According to r²SCAN+rVV10 with HSE06 band edges, a K3AuO(100) [Pm-3m]/CaWO4(001) [I41/a] stack has a valence offset (film less substrate) of 2.55 eV and a conduction offset (film less substrate) of -1.62 eV.
At the r²SCAN + spin-orbit coupling level, Nb2CrFe in Fm-3m, no. 225 shows a magnetic anisotropy constant of 0.050 MJ/m³ and a magnetic anisotropy energy of 0.018 meV per magnetic atom.
At the r²SCAN+rVV10 shifted to the HSE06 gap level, OsOCl2 in Immm shows a direct absorption at 589 nm of 99 per μm.
At the DFT (r2SCAN) level, the 189Os Mössbauer spectrum of CaOsSi in P4/nmm shows an isomer shift against a source of ¹⁸⁹Ir (Os) of 0.18 mm/s, a quadrupole coupling (Os) of 23.30 mm/s, a field gradient Vzz (Os) of 32.7 ×10²¹ V/m² and a field gradient's asymmetry (Os) of 0.00.